Computed values

Q: What does DFT (r2SCAN) give for CaY2Zn2 (Cmcm)?
A: The mean net atomic charge of Ca from Bader analysis is 1.28 e, the mean net atomic charge of Y from Bader analysis is 0.91 e and the mean net atomic charge of Zn from Bader analysis is -1.54 e.